Computed values

Calculations on HfTiVN3 (space group P3m1) (+1.6% biaxial strain in the (0001) plane) with PBEsol+DMFT yield a calculated Eg of 0.00 eV.
Calculations on BaCaAu2Ag2 (space group P-3m1) (at 2 GPa) with DFT-PBEsol yield a min. optical phonon freq. at Γ (imag. as negative) of 53.57 cm-1.
Calculations on tetragonal Li2BaTiO4 (space group I-42m) (+0.75% uniaxial strain parallel to [001]) with rigid-ion Morse (force field) yield a ΔE vs. the undeformed cell of 0.207 meV per atom and a uniaxial stress (tension positive) of 0.656 GPa.
Calculations on trigonal ZrPtSSe3 (space group P3m1) with rVV10 (remark: without LO-TO splitting) yield a highest phonon wavenumber at q = 0 (without LO–TO splitting) of 293 cm-1.
With DD-r2SCANH, we obtain for tetragonal RbNa2NbO4 (space group I-42m) a calculated Eg of 7.78 eV.
With PET-OMat-S (machine-learned potential), we obtain for Sc3GaN4 (space group Pmmm) (+0.8% biaxial strain in the (010) plane) a ΔE vs. the undeformed cell of 1.667 meV per atom and a mean in-plane stress (negative in compression) of 2.944 GPa.
Calculations on CsSnFBr2 (space group P21/m) (at 3 GPa) with DFT-HSE06 yield a calculated Eg (direct) of 3.661 eV.
With DFT-PBEsol, we obtain for triclinic InPS3Se (space group P1) (-3% uniaxial strain parallel to [001]) an average volume per atom of 24.5 A^3/atom.